First-principles data

[r2SCAN] Fe3Al4 (11-2) surface (space group C2/m): work function Φ = 4.2 eV
[r²SCAN+rVV10] Nb3W2Si3C (21-30) surface (space group P6_3/mcm): work function Φ = 4.7 eV
[r2SCAN] Co7Ge (110) surface (space group C2/m): work function Φ = 4.5 eV
[r2SCAN] PtGe3O8 (110) surface (space group P-42_1m): work function Φ = 7.3 eV
[r2SCAN] Y3Ni8Ge8 (space group I4/mmm), (001) surface, no spin: work function Φ = 4.7 eV
[r2SCAN] Ni3GaSb (11-20) surface (space group P-6m2), no spin: work function Φ = 4.7 eV
[r2SCAN] TiAl3-type TaNi3 (110) surface, no spin: work function Φ = 4.6 eV
[r2SCAN] LiTa4B5 (space group Cmcm), (110) surface: work function Φ = 4.1 eV
[r2SCAN] TcBe3 (10-10) surface (space group P6_3/mmc): work function Φ = 5.1 eV
[r2SCAN] ScWC2 (10-12) surface (space group P6_3/mmc): work function Φ = 4.5 eV
[r2SCAN] UCo2B2 (space group I4/mmm), (105) surface: work function Φ = 3.0 eV
[r2SCAN] YNi4Sn (131) surface (space group Cmmm), no spin: work function Φ = 4.2 eV
[r2SCAN] BaLaZr3Os2SnS (001) surface (space group I4/mmm): work function Φ = 1.4 eV
[r2SCAN] Y2BiO (001) surface (space group P4/nmm): work function Φ = 2.5 eV
[r2SCAN] Mn3Co4Si (100) surface (space group I4/mmm): work function Φ = 4.5 eV
[r2SCAN] TiNbRh2 (space group I4/mmm), (102) surface: work function Φ = 3.7 eV
[r2SCAN] BeSiB2 (space group I41/amd), (110) surface: work function Φ = 4.1 eV
[r2SCAN] AcNiC2 (111) surface (space group P4/nmm), no spin: work function Φ = 2.3 eV
[r2SCAN] Mo3N2 (10-11) surface (space group R-3m): work function Φ = 4.5 eV
[r2SCAN] HfSe (11-22) surface (space group P-6m2): work function Φ = 3.2 eV
[r2SCAN] NiCo3Sn6Te6 (21-31) surface (space group R-3): work function Φ = 4.5 eV
[r2SCAN] Lu3Ni7B2 (10-10) surface (space group P6_3/mmc), no spin: work function Φ = 3.7 eV
[r2SCAN] PdPtIn2 (110) surface (space group P4/mmm): work function Φ = 4.6 eV
[r2SCAN] ordered AgSe0.5S0.5 (110) surface (space group I-42d): work function Φ = 6.2 eV
[PBEsol] ZrPt5Al (space group P4/mmm), (113) surface: work function Φ = 5.0 eV
[r2SCAN] Hf4MnOs2Ir (101) surface (space group P4/mmm), no spin: work function Φ = 3.8 eV
[r²SCAN+rVV10] hafnium diantimonide (HfSb2) (space group C2/m), (001) surface: work function Φ = 4.9 eV
[r²SCAN+rVV10] In5Te6 (110) surface (space group C2/m): work function Φ = 4.6 eV
[r2SCAN] V3Ni10Al (space group C2/m), (11-2) surface: work function Φ = 5.0 eV
[PBEsol] A15 Mo3Ir (211) surface: work function Φ = 4.6 eV
[LDA] PdIn (space group Pm-3m), (111) surface: work function Φ = 4.7 eV
[r2SCAN] La2FeB10 (010) surface (space group Pbam): work function Φ = 3.8 eV